First-principles data

crystal & symmetry & theory & remark & result \\
\hline
InLi$_5$O$_4$ & No. 10 & SevenNet-l3i5 (machine-learned potential) & - & VRH shear modulus G 53.18 GPa; isotropic Young's modulus in the Voigt–Reuss–Hill (VRH) scheme 134.1 GPa; ν (Hill average) 0.261; longitudinal wave speed c$_L$ in a polycrystal 6.647 km/s; speed of sound (shear waves, polycrystal) 3.783 km/s; θ$_D$ from elastic constants 590.2 K \\
GeSr$_2$ & No. 225 & PBEsol & - & VRH shear modulus G 17.58 GPa; isotropic Young's modulus in the Voigt–Reuss–Hill (VRH) scheme 44.02 GPa; C$_{11}$ 65.13 GPa; C$_{12}$ 11.79 GPa; C$_{44}$ 13.22 GPa \\
Cd$_2$HgTe$_4$Zn & No. 6 & PET-OMat-S (machine-learned potential) & - & VRH shear modulus G 14.26 GPa; isotropic Young's modulus in the Voigt–Reuss–Hill (VRH) scheme 37.69 GPa; largest normal-mode wavenumber at the simulation cell's Brillouin-zone center 151.3 cm-1; energy of mixing ΔE$_{mix}$ (reference states: Cd$_3$ZnTe$_4$ and Hg$_3$ZnTe$_4$, both in space group Amm2) 1.398 meV per atom; ν (Hill average) 0.322; longitudinal wave speed c$_L$ in a polycrystal 3.010 km/s \\
GaLa$_2$Te & No. 123 & PET-OMat-S (machine-learned potential) & - & VRH shear modulus G 14.12 GPa; isotropic Young's modulus in the Voigt–Reuss–Hill (VRH) scheme 38.51 GPa; C$_{11}$ 65.51 GPa; C$_{12}$ 63.93 GPa; C$_{13}$ 11.95 GPa; C$_{33}$ 117.5 GPa \\
Na2AgTlBr6 & R3 & HISS & - & VRH shear modulus G 5.58 GPa; isotropic Young's modulus in the Voigt–Reuss–Hill (VRH) scheme 15.50 GPa; C$_{11}$ 31.92 GPa; C$_{12}$ 21.04 GPa; C$_{13}$ 18.17 GPa; C$_{33}$ 32.93 GPa \\
Al$_3$PdZr$_2$ & No. 166 & EAM (force field) & doubtful: it relaxed to a cell whose proportions differ from the given one's by over 8% & VRH shear modulus G 33.22 GPa; isotropic Young's modulus in the Voigt–Reuss–Hill (VRH) scheme 91.37 GPa; C$_{11}$ 172.7 GPa; C$_{12}$ 104.9 GPa; C$_{13}$ 97.61 GPa; C$_{33}$ 157.3 GPa \\
La4PAsSb2 & P2/m & PET-OMat-S (machine-learned potential) & - & VRH shear modulus G 31.65 GPa; isotropic Young's modulus in the Voigt–Reuss–Hill (VRH) scheme 80.45 GPa; ν (Hill average) 0.271; longitudinal wave speed c$_L$ in a polycrystal 4.123 km/s; speed of sound (shear waves, polycrystal) 2.311 km/s; θ$_D$ from elastic constants 242.0 K \\
CdInTi$_{10}$ & No. 12 & PET-OMat-S (machine-learned potential) & - & VRH shear modulus G 35.08 GPa; isotropic Young's modulus in the Voigt–Reuss–Hill (VRH) scheme 93.66 GPa; largest normal-mode wavenumber at the simulation cell's Brillouin-zone center 234.6 cm-1; energy of mixing ΔE$_{mix}$ (reference states: Ti$_5$In and Ti$_5$Cd, both in space group Cmmm) -0.636 meV per atom; ν (Hill average) 0.335; longitudinal wave speed c$_L$ in a polycrystal 5.093 km/s \\
GaLiS$_2$ & No. 115 & PET-MAD-S 1.6+D3(BJ) (machine-learned potential) & - & VRH shear modulus G 24.33 GPa; isotropic Young's modulus in the Voigt–Reuss–Hill (VRH) scheme 63.07 GPa; C$_{11}$ 114.2 GPa; C$_{12}$ 13.48 GPa; C$_{13}$ 35.13 GPa; C$_{33}$ 71.81 GPa \\
CrCu4In & F-43m & PET-OMat-S (machine-learned potential) & - & VRH shear modulus G 47.87 GPa; isotropic Young's modulus in the Voigt–Reuss–Hill (VRH) scheme 124.6 GPa; C$_{11}$ 156.2 GPa; C$_{12}$ 78.78 GPa; C$_{44}$ 55.16 GPa; ν (Hill average) 0.301 \\
Na2HOCl & P21/m & MACE-MPA-0 (machine-learned potential) & - & VRH shear modulus G 7.73 GPa; isotropic Young's modulus in the Voigt–Reuss–Hill (VRH) scheme 20.92 GPa; largest normal-mode wavenumber at the simulation cell's Brillouin-zone center 3629 cm-1; ν (Hill average) 0.354; longitudinal wave speed c$_L$ in a polycrystal 4.073 km/s; speed of sound (shear waves, polycrystal) 1.938 km/s \\
YSc4InN6 & P-3m1 & PBEsol & - & VRH shear modulus G 133.6 GPa; isotropic Young's modulus in the Voigt–Reuss–Hill (VRH) scheme 327.3 GPa; C$_{11}$ 391.2 GPa; C$_{12}$ 106.8 GPa; C$_{13}$ 98.96 GPa \\